{"compound": "rhombohedral Mo4Cr", "space_group": "R-3m, No. 166", "method": "HSE", "formation energy from the elements [eV per atom]": 0.3}